{"formula": "Pt2Ag2MgPb", "sg": "Imm2", "xc": "WC", "remark": "doubtful: it includes the strain energy of another functional's geometry", "energy of mixing from PtAgPb and PtAgMg in the Imma structure [meV/atom]": -5.971}